{"formula": "intermetallic CaCu2In", "sg": "Pmma", "case": "(001)-oriented surface, 21.5 Å thick layer", "xc": "MGGAC", "DOS within ~0.2 eV of EF [states/eV per atom]": 0.471}
{"formula": "magnesium aluminum boride (MgAlB4)", "sg": "P6/mmm", "case": "(11-20)-oriented surface, 7.6 Å thick layer", "xc": "DFT-PBEsol", "DOS within ~0.2 eV of EF [states/eV per atom]": 0.227}
{"formula": "intermetallic CaGa2Al2", "sg": "P4/nmm", "case": "(100)-oriented surface, 4.3 Å thick layer", "xc": "WC", "remark": "doubtful", "DOS within ~0.2 eV of EF [states/eV per atom]": 0.397}
{"formula": "Sc2Zn2Al", "sg": "P4/mbm", "case": "(100) surface, 13.4 Å film", "xc": "DFT-PBEsol", "DOS within ~0.2 eV of EF [states/eV per atom]": 0.795}
{"formula": "intermetallic BaNi3", "sg": "R-3m", "case": "(11-20)-oriented surface, 8.1 Å thick layer", "xc": "DFT-r2SCAN", "remark": "doubtful: the cells may be in different spin or electronic states, so their differences needn't come from the stated change", "DOS within ~0.2 eV of EF [states/eV per atom]": 1.275}
{"formula": "zirconium chromium germanide (ZrCrGe)", "sg": "P-62m", "case": "(10-10)-oriented surface, 11.7 Å thick layer", "xc": "DFT-r2SCAN", "DOS within ~0.2 eV of EF [states/eV per atom]": 0.586, "spin polarization near EF [%]": -10.22, "maximum local spin moment [Bohr magnetons]": 3.294}
{"formula": "palladium nickel silicide (PdNi2Si4)", "sg": "R-3m", "case": "(11-20)-oriented surface, 9.1 Å thick layer", "xc": "DFT-PBEsol", "DOS within ~0.2 eV of EF [states/eV per atom]": 0.319}
{"formula": "intermetallic Fe4Al3", "case": "(001)-cut slab, ~10 Å slab cut parallel to {100} of the cubic parent structure, with In occupying the outermost Al sites", "xc": "DFT-r2SCAN", "DOS within ~0.2 eV of EF [states/eV per atom]": 0.620, "spin polarization near EF [%]": -31.86, "maximum local spin moment [Bohr magnetons]": 2.705}
{"formula": "intermetallic Fe3CoNi", "case": "(11-20)-cut slab, thickness ~7 Å, Al replacing the outermost Fe atoms", "xc": "WC", "DOS within ~0.2 eV of EF [states/eV per atom]": 0.987, "spin polarization near EF [%]": -44.57, "maximum local spin moment [Bohr magnetons]": 2.416}
{"formula": "Mg2Ga", "sg": "P-62m", "case": "(10-10) surface, 13.4 Å film", "xc": "r2SCAN+SOC", "DOS within ~0.2 eV of EF [states/eV per atom]": 0.273}
{"formula": "intermetallic MgAu6Zn5", "sg": "Immm", "case": "(001)-oriented surface, 13.1 Å thick layer", "xc": "DFT-PBEsol", "DOS within ~0.2 eV of EF [states/eV per atom]": 0.273}
{"formula": "hafnium titanium aluminum nitride (HfTi2AlN)", "sg": "Cmcm", "xc": "SG4", "DOS within ~0.2 eV of EF [states/eV per atom]": 0.520}
{"formula": "zirconium titanium nitride (Zr2TiN)", "sg": "Immm", "case": "(010)-oriented surface, 6.1 Å thick layer", "xc": "DFT-PBEsol", "DOS within ~0.2 eV of EF [states/eV per atom]": 0.776}
{"formula": "indium nickel antimonide (InNiSb)", "sg": "F-43m", "case": "(110)-oriented surface, 10.9 Å thick layer", "xc": "DFT-PBEsol", "DOS within ~0.2 eV of EF [states/eV per atom]": 0.416}
{"formula": "zirconium zinc carbide (Zr2ZnC)", "sg": "Cmcm", "case": "(001)-oriented surface, 9.1 Å thick layer", "xc": "AM05", "DOS within ~0.2 eV of EF [states/eV per atom]": 0.665}
{"formula": "V4Au2CN", "sg": "P-3m1", "case": "(10-10)-oriented surface, 12.6 Å thick layer", "xc": "DFT-HSE06", "DOS within ~0.2 eV of EF [states/eV per atom]": 0.552}
{"formula": "Ca2MgAg3", "sg": "P-3m1", "case": "(10-10) surface, 8.7 Å film", "xc": "DFT-PBEsol", "remark": "doubtful", "DOS within ~0.2 eV of EF [states/eV per atom]": 0.569}
{"formula": "bcc vanadium metal", "case": "(001)-oriented surface, 5.9 Å thick layer", "xc": "r2SCAN+rVV10", "remark": "doubtful", "DOS within ~0.2 eV of EF [states/eV per atom]": 1.274, "spin polarization near EF [%]": 39.13, "maximum local spin moment [Bohr magnetons]": 1.309}
{"formula": "intermetallic TaMn4Al3", "sg": "P4/mmm", "xc": "DFT-PBEsol", "DOS within ~0.2 eV of EF [states/eV per atom]": 0.888, "spin polarization near EF [%]": -78.00, "modulus of rigidity (Hill average) [GPa]": 82.56, "Hill-averaged Young's modulus [GPa]": 214.9, "elastic stiffness c11 [GPa]": 255.9, "elastic stiffness c12 [GPa]": 155.4}
{"formula": "Ti2MoMn3", "sg": "P4/mmm", "case": "(110) surface, 8.3 Å film", "xc": "WC", "DOS within ~0.2 eV of EF [states/eV per atom]": 0.965, "spin polarization near EF [%]": -25.91, "maximum local spin moment [Bohr magnetons]": 1.969}
{"formula": "calcium manganese germanide (CaMn4Ge6)", "sg": "I-42m", "case": "(100)-oriented surface, 9.5 Å thick layer", "xc": "DFT-r2SCAN", "DOS within ~0.2 eV of EF [states/eV per atom]": 0.616, "spin polarization near EF [%]": -22.63, "maximum local spin moment [Bohr magnetons]": 3.825}
{"formula": "intermetallic AuAg3", "sg": "C2/m", "case": "(010)-oriented surface, 7.2 Å thick layer", "xc": "DFT-PBEsol", "DOS within ~0.2 eV of EF [states/eV per atom]": 0.279}
{"formula": "intermetallic Zn2InAl2", "case": "(100)-cut slab, ~10 Å thick, indexed on the ordered crystal's axes, outermost In replaced by Sn", "xc": "HISS", "remark": "doubtful", "DOS within ~0.2 eV of EF [states/eV per atom]": 0.357}
{"formula": "intermetallic Ca3Pd4Bi2", "sg": "C2/m", "case": "(110)-oriented surface, 8.4 Å thick layer", "xc": "HSEsol+SOC", "DOS within ~0.2 eV of EF [states/eV per atom]": 0.342}
{"formula": "intermetallic TaNbVW", "case": "(110)-cut slab, thickness ~11 Å, Hf replacing the outermost Nb atoms", "xc": "DFT-PBEsol", "DOS within ~0.2 eV of EF [states/eV per atom]": 1.296}
{"formula": "lanthanum palladium silver germanide (La2PdAgGe2)", "sg": "P-6m2", "case": "(11-20)-oriented surface, 4.4 Å thick layer", "xc": "DFT-HSE06", "DOS within ~0.2 eV of EF [states/eV per atom]": 0.740}
{"formula": "intermetallic Mg2InBi", "sg": "Pmmn", "case": "(001)-oriented surface, 10.5 Å thick layer", "xc": "SOGGA", "remark": "doubtful: the cells may differ in a second way, such as a distortion that only some of them made, so their differences needn't come from the stated change", "DOS within ~0.2 eV of EF [states/eV per atom]": 0.446}
{"formula": "intermetallic CoPtNi3Al3", "sg": "P4mm", "case": "(110)-oriented surface, 6.0 Å thick layer", "xc": "r2SCAN+rVV10", "DOS within ~0.2 eV of EF [states/eV per atom]": 0.730}
{"formula": "ScIrBi", "sg": "F-43m", "case": "(110) surface, 11.3 Å film", "xc": "DFT (LDA)", "DOS within ~0.2 eV of EF [states/eV per atom]": 0.784}
{"formula": "tantalum manganese silicide (TaMn2Si)", "sg": "Fm-3m", "xc": "DFT-HSE06", "DOS within ~0.2 eV of EF [states/eV per atom]": 0.439, "spin polarization near EF [%]": -100, "maximum local spin moment [Bohr magnetons]": 0.773}
{"formula": "Hf6Sb2As", "case": "(10-10) film, about 13 Å thick (on the ordered crystal's own axes), with Ti for the outermost Hf", "xc": "HISS", "DOS within ~0.2 eV of EF [states/eV per atom]": 0.265, "spin polarization near EF [%]": -5.18, "maximum local spin moment [Bohr magnetons]": 1.491}
{"formula": "intermetallic MgZrAl", "sg": "P-62m", "case": "(10-10)-oriented surface, 13.6 Å thick layer", "xc": "WC", "DOS within ~0.2 eV of EF [states/eV per atom]": 0.810}